| Compound | Case | Method | Remark | Result |
|---|---|---|---|---|
| the sublimation Li2(C11H26N3)2(s) → Li2(C11H26N3)2(g) (C11H26N3 has SMILES CN(C)CCN(C)CC[N-]C(C)(C)C) | molecular crystal, space group P21/c, 4 formula units per primitive cell, an ordered model of a disordered crystal | rev-vdW-DF2 | this method missed its lab check on differences between like compounds; this functional's sublimation energies depend on the pseudopotentials | electronic sublimation energy (no vibrational corrections) 135.9 kJ mol⁻¹; heat of sublimation at 298 K (approximated as static energy − 2RT) 131.0 kJ mol⁻¹; negative of the intermolecular contribution to the lattice energy (−U_inter) 140.2 kJ mol⁻¹; intramolecular energy change on going from the crystal conformation to the relaxed gas-phase conformation -4.3 kJ mol⁻¹ |
| solid Mg(C2H12B2N)2(dme) (C2H12B2N has SMILES [BH3-][N+]([BH3-])(C)C) | molecular crystal, space group C2/c, 4 formula units per primitive cell | rev-vdW-DF2 | this method missed its lab check on differences between like compounds; this functional's sublimation energies depend on the pseudopotentials | electronic sublimation energy (no vibrational corrections) 131.0 kJ mol⁻¹; solid-to-gas enthalpy change at 298 K 127.7 kJ mol⁻¹; negative of the intermolecular contribution to the lattice energy (−U_inter) 137.5 kJ mol⁻¹; intramolecular energy change on going from the crystal conformation to the relaxed gas-phase conformation -6.5 kJ mol⁻¹ |
| solid Al(C5H15N2Si)3 (C5H15N2Si has SMILES CN(C)[N-][Si](C)(C)C) | molecular crystal, space group P-1, 4 formula units per primitive cell, hypothetical packing copied from the In analogue | rev-vdW-DF2 | this method missed its lab check on differences between like compounds; this functional's sublimation energies depend on the pseudopotentials | electronic sublimation energy (no vibrational corrections) 132.7 kJ mol⁻¹; heat of sublimation at 298 K (approximated as static energy − 2RT) 127.8 kJ mol⁻¹; negative of the intermolecular contribution to the lattice energy (−U_inter) 137.3 kJ mol⁻¹; intramolecular energy change on going from the crystal conformation to the relaxed gas-phase conformation -4.6 kJ mol⁻¹ |
| solid Co(C19H29Si) (C19H29Si has SMILES CC1=C(C)C(C[Si]([c-]2cccc2)(C(C)C)C(C)C)=C1C) | molecular crystal, space group P21/c, 4 formula units per primitive cell | r2SCAN-D4//rev-vdW-DF2 | the same calculation in rev-vdW-DF2 missed its lab check on differences between like compounds | electronic sublimation energy (no vibrational corrections) 105.0 kJ mol⁻¹; heat of sublimation at 298 K (approximated as static energy − 2RT) 100.0 kJ mol⁻¹; D4 dispersion correction to the static sublimation energy 73.7 kJ mol⁻¹ |
| solid Co(C9H21Si2)2 (C9H21Si2 has SMILES C[Si](C)(C)C=C[CH-][Si](C)(C)C) | molecular crystal, space group P21/c, 4 formula units per primitive cell | r2SCAN+rVV10//rev-vdW-DF2 | the same calculation in rev-vdW-DF2 missed its lab check on differences between like compounds | electronic sublimation energy (no vibrational corrections) 125.1 kJ mol⁻¹; heat of sublimation at 298 K (approximated as static energy − 2RT) 120.1 kJ mol⁻¹ |
| the sublimation 1/2 In2(CH2SiMe3)4(dmae)2(s) → InC12H32NOSi2(g) (CH2SiMe3 has SMILES C[Si](C)(C)[CH2-]) | molecular crystal, space group C2/c, 2 formula units per primitive cell | r2SCAN-D4//rev-vdW-DF2 | the same calculation in rev-vdW-DF2 missed its lab check on differences between like compounds | electronic sublimation energy (no vibrational corrections) 148.8 kJ mol⁻¹; heat of sublimation at 298 K (approximated as static energy − 2RT) 143.9 kJ mol⁻¹ |
| solid Ti(C5H4tBu)(C5H7N2)Cl2 (C5H7N2 has SMILES Cc1cc(C)[n-]n1) | molecular crystal, space group P-1, 2 formula units per primitive cell | r2SCAN+rVV10//rev-vdW-DF2 | the same calculation in rev-vdW-DF2 missed its lab check on differences between like compounds | electronic sublimation energy (no vibrational corrections) 134.1 kJ mol⁻¹; solid-to-gas enthalpy change at 298 K 128.8 kJ mol⁻¹ |
| solid W(C11H19N2)2(NtBu)O (C11H19N2 has SMILES CC(C)(C)c1cc(C(C)(C)C)[n-]n1) | molecular crystal, space group P-1, 2 formula units per primitive cell, hypothetical packing copied from the Mo analogue | r2SCAN-D4//rev-vdW-DF2 | the same calculation in rev-vdW-DF2 missed its lab check on differences between like compounds | electronic sublimation energy (no vibrational corrections) 140.6 kJ mol⁻¹; heat of sublimation at 298 K (approximated as static energy − 2RT) 135.6 kJ mol⁻¹; D4 dispersion correction to the static sublimation energy 105.0 kJ mol⁻¹ |
| Os3(CO)10H2(cr) | molecular crystal, space group P-1, 2 formula units per primitive cell | r2SCAN+rVV10//rev-vdW-DF2 | the same calculation in rev-vdW-DF2 missed its lab check on differences between like compounds | electronic sublimation energy (no vibrational corrections) 121.6 kJ mol⁻¹; solid-to-gas enthalpy change at 298 K 116.7 kJ mol⁻¹ |
| solid Zr(C5H5)2(CH6B)Cl (CH6B has SMILES [BH3-]C) | molecular crystal, space group P21/c, 8 formula units per primitive cell | r2SCAN-D4//rev-vdW-DF2 | the same calculation in rev-vdW-DF2 missed its lab check on differences between like compounds | electronic sublimation energy (no vibrational corrections) 101.7 kJ mol⁻¹; heat of sublimation at 298 K (approximated as static energy − 2RT) 96.8 kJ mol⁻¹; D4 dispersion correction to the static sublimation energy 54.9 kJ mol⁻¹ |
| solid Co(C9H18N)4 (C9H18N has SMILES CC(C)(C)C(=[N-])C(C)(C)C) | molecular crystal, space group P-1, 2 formula units per primitive cell | rev-vdW-DF2 | this method missed its lab check on differences between like compounds; the functionals differ unusually, so an electronic state is unsure; this functional's sublimation energies depend on the pseudopotentials | electronic sublimation energy (no vibrational corrections) 165.2 kJ mol⁻¹; heat of sublimation at 298 K (approximated as static energy − 2RT) 160.3 kJ mol⁻¹; negative of the intermolecular contribution to the lattice energy (−U_inter) 176.9 kJ mol⁻¹; intramolecular energy change on going from the crystal conformation to the relaxed gas-phase conformation -11.7 kJ mol⁻¹ |
| solid Ca(C11H14F6NO3)2 (C11H14F6NO3 has SMILES CCOCCOCCN=C(C=C([O-])C(F)(F)F)C(F)(F)F) | molecular crystal, space group P21, 4 formula units per primitive cell, hypothetical packing copied from the Ba analogue | r2SCAN-D4//rev-vdW-DF2 | the same calculation in rev-vdW-DF2 missed its lab check on differences between like compounds | electronic sublimation energy (no vibrational corrections) 126.8 kJ mol⁻¹; heat of sublimation at 298 K (approximated as static energy − 2RT) 121.8 kJ mol⁻¹; D4 dispersion correction to the static sublimation energy 94.7 kJ mol⁻¹ |
| sublimation 1/2 Ga2(CH2SiMe3)4(OiPr)2(s) → GaC11H29OSi2(g) (CH2SiMe3 has SMILES C[Si](C)(C)[CH2-]) | molecular crystal, space group P-1, 2 formula units per primitive cell, hypothetical packing copied from the In analogue | rev-vdW-DF2 | this method missed its lab check on differences between like compounds; this functional's sublimation energies depend on the pseudopotentials | electronic sublimation energy (no vibrational corrections) 160.6 kJ mol⁻¹; heat of sublimation at 298 K (approximated as static energy − 2RT) 155.6 kJ mol⁻¹ |
| solid Re(C8H7)(CO)3 (C8H7 has SMILES C1=Cc2ccc[c-]2C1) | molecular crystal, space group P-1, 2 formula units per primitive cell | r2SCAN-D4//rev-vdW-DF2 | the same calculation in rev-vdW-DF2 missed its lab check on differences between like compounds | electronic sublimation energy (no vibrational corrections) 99.7 kJ mol⁻¹; solid-to-gas enthalpy change at 298 K 94.0 kJ mol⁻¹; D4 dispersion correction to the static sublimation energy 55.1 kJ mol⁻¹ |
| solid Mn(C17H29)(C13H23) (C17H29 has SMILES CC(C)(C)c1cc(C(C)(C)C)[c-](C(C)(C)C)c1, C13H23 has SMILES C=C(C=C([CH2-])C(C)(C)C)C(C)(C)C) | molecular crystal, space group P21/c, 4 formula units per primitive cell | rev-vdW-DF2 | this method missed its lab check on differences between like compounds; this functional's sublimation energies depend on the pseudopotentials | electronic sublimation energy (no vibrational corrections) 155.3 kJ mol⁻¹; heat of sublimation at 298 K (approximated as static energy − 2RT) 150.3 kJ mol⁻¹; negative of the intermolecular contribution to the lattice energy (−U_inter) 162.2 kJ mol⁻¹; intramolecular energy change on going from the crystal conformation to the relaxed gas-phase conformation -6.9 kJ mol⁻¹ |
| solid Mo(C11H19N2)4 (C11H19N2 has SMILES CC(C)(C)c1cc(C(C)(C)C)[n-]n1) | molecular crystal, space group C2/c, 2 formula units per primitive cell | r2SCAN+rVV10//rev-vdW-DF2 | the same calculation in rev-vdW-DF2 missed its lab check on differences between like compounds | electronic sublimation energy (no vibrational corrections) 196.3 kJ mol⁻¹; heat of sublimation at 298 K (approximated as static energy − 2RT) 191.4 kJ mol⁻¹ |
| solid Nb2Sr(dmae)2(C2H6O)2(OEt)10 (C2H6O has SMILES CCO) | molecular crystal, space group Pbcn, 4 formula units per primitive cell, an ordered model of a disordered crystal | r2SCAN-D4//rev-vdW-DF2 | the same calculation in rev-vdW-DF2 missed its lab check on differences between like compounds | electronic sublimation energy (no vibrational corrections) 158.7 kJ mol⁻¹; heat of sublimation at 298 K (approximated as static energy − 2RT) 153.7 kJ mol⁻¹; D4 dispersion correction to the static sublimation energy 127.0 kJ mol⁻¹ |
| solid Ti(C13H21)2H (C13H21 has SMILES Cc1c(C)c(C)[c-](C(C)(C)C)c1C) | molecular crystal, space group P-1, 4 formula units per primitive cell, an ordered model of a disordered crystal | r2SCAN-D4//rev-vdW-DF2 | the same calculation in rev-vdW-DF2 missed its lab check on differences between like compounds | electronic sublimation energy (no vibrational corrections) 118.9 kJ mol⁻¹; heat of sublimation at 298 K (approximated as static energy − 2RT) 113.9 kJ mol⁻¹; D4 dispersion correction to the static sublimation energy 86.7 kJ mol⁻¹ |
| the sublimation Ti2(C7H17N2O)2(OiPr)6(s) → Ti2(C7H17N2O)2(OiPr)6(g) (C7H17N2O has SMILES CN(C)CC([O-])CN(C)C) | molecular crystal, space group C2/c, 4 formula units per primitive cell, hypothetical packing copied from the Zr analogue, an ordered model of a disordered crystal | r2SCAN-D4//rev-vdW-DF2 | the same calculation in rev-vdW-DF2 missed its lab check on differences between like compounds; the molecule's bonding changes as it leaves the crystal | electronic sublimation energy (no vibrational corrections) 132.4 kJ mol⁻¹; heat of sublimation at 298 K (approximated as static energy − 2RT) 127.5 kJ mol⁻¹; D4 dispersion correction to the static sublimation energy 117.3 kJ mol⁻¹ |
| sublimation 1/2 Ga2(C2H6NO)2(Et)4(s) → GaC6H16NO(g) (C2H6NO has SMILES NCC[O-]) | molecular crystal, space group P21/c, 2 formula units per primitive cell, hypothetical packing copied from the Al analogue | PBE0-D4//rev-vdW-DF2 | the same calculation in rev-vdW-DF2 missed its lab check on differences between like compounds; the molecule's bonding changes as it leaves the crystal | electronic sublimation energy (no vibrational corrections) 113.1 kJ mol⁻¹; solid-to-gas enthalpy change at 298 K 108.9 kJ mol⁻¹ |